{"compound": "cotunnite (lead chloride)", "space_group": "Pnma, #62", "lab value": "refractive index 2.217 (cotunnite, at 589 nm)", "method": "r2SCAN, of the electrons alone", "n_max − n_min": 0.058, "n": 2.172}
{"compound": "molybdenum trioxide (MoO3)", "space_group": "Pmc21, #26", "lab value": "MoO3 (Pnma): refractive index 2.3", "method": "r2SCAN, of the electrons alone, at long wavelengths", "n_max − n_min": 0.562, "n": 2.306}
{"compound": "HgO6TaV", "space_group": "Cm, #8", "method": "r2SCAN, of the electrons alone", "n_max − n_min": 0.061, "n": 2.289}
{"compound": "bismuth selenobromide (BiSeBr)", "space_group": "Pnma, #62", "method": "r2SCAN, of the electrons alone, at long wavelengths", "n_max − n_min": 0.456, "n": 3.034}
{"compound": "alpha-germanium selenide", "lab value": "refractive index 4.25 (at 589 nm)", "method": "r2SCAN, of the electrons alone", "n_max − n_min": 0.208, "n": 3.784}
{"compound": "AuKTe2", "space_group": "P4/mbm, #127", "method": "r2SCAN, of the electrons alone, at long wavelengths", "n_max − n_min": 1.470, "n": 3.090}
{"compound": "La2S4Sn", "space_group": "Cc, #9", "method": "r2SCAN, of the electrons alone, at long wavelengths", "n_max − n_min": 0.156, "n": 2.933}
{"compound": "Tl2PdCl4", "space_group": "P4/mmm", "method": "r2SCAN, of the electrons alone, at long wavelengths", "n_max − n_min": 0.083}
{"compound": "Cl3K2Tl", "space_group": "C2/m, #12", "method": "r2SCAN, of the electrons alone, at long wavelengths", "n_max − n_min": 0.061, "n": 1.804}
{"compound": "As4Na7Ta", "space_group": "Pmn21, #31", "method": "r2SCAN, of the electrons alone, at long wavelengths", "n_max − n_min": 0.021, "n": 2.569}
{"compound": "KTlCl4", "space_group": "I41/a", "method": "r2SCAN, of the electrons alone, at long wavelengths", "n_max − n_min": 0.016, "n": 1.731}
{"compound": "BBeKO3", "space_group": "C2/m, #12", "method": "r2SCAN, of the electrons alone, at long wavelengths", "n_max − n_min": 0.067, "n": 1.562}
{"compound": "S3SbTe3Tl9", "space_group": "P1, #1", "method": "r2SCAN, of the electrons alone, at long wavelengths", "n_max − n_min": 0.078, "n": 3.698}
{"compound": "yellow thallium iodide", "lab value": "refractive index 2.78 (at 589 nm, 298 K)", "method": "r2SCAN, of the electrons alone, at long wavelengths", "n_max − n_min": 0.116, "n": 2.527}
{"compound": "cubic CsSnBr3", "space_group": "Pm-3m", "method": "r2SCAN, of the electrons alone, at long wavelengths", "n_max − n_min": 0.000, "n": 2.611}
{"compound": "F6Pb2Sn", "space_group": "Pnma, #62", "method": "r2SCAN, of the electrons alone, at long wavelengths", "n_max − n_min": 0.046, "n": 1.868}
{"compound": "RbBi2Br7", "space_group": "P-1", "method": "r2SCAN, of the electrons alone", "n_max − n_min": 0.074, "n": 2.078}
{"compound": "TlF", "space_group": "P4/nmm", "lab value": "TlF (Pbcm): refractive index 2.055 (at 589 nm)", "method": "r2SCAN, of the electrons alone, at long wavelengths", "n_max − n_min": 0.037, "n": 2.113}
{"compound": "potassium octafluorotantalate (K3TaF8)", "space_group": "P63mc, #186", "method": "HSE06, of the electrons alone, at long wavelengths", "n_max − n_min": 0.004, "n": 1.422}
{"compound": "tetragonal BaO2", "space_group": "I4/mmm", "lab value": "refractive index 1.85 (at 589 nm, greatest principal value)", "method": "HSE06, of the electrons alone, at long wavelengths", "n_max − n_min": 0.063, "n": 1.793}
{"compound": "AgLuSe2", "space_group": "I41md, #109", "method": "r2SCAN, of the electrons alone, at long wavelengths", "n_max − n_min": 0.173, "n": 2.858}
{"compound": "NiP2Rb2", "space_group": "Cmcm, #63", "method": "r2SCAN, of the electrons alone, at long wavelengths", "n_max − n_min": 0.788, "n": 2.619}
{"compound": "BiCl2F", "space_group": "P21/m", "method": "r2SCAN, of the electrons alone, at long wavelengths", "n_max − n_min": 0.280, "n": 2.147}
{"compound": "As2Te3O11", "space_group": "P-1", "method": "r2SCAN, of the electrons alone, at long wavelengths", "n_max − n_min": 0.355, "n": 1.980}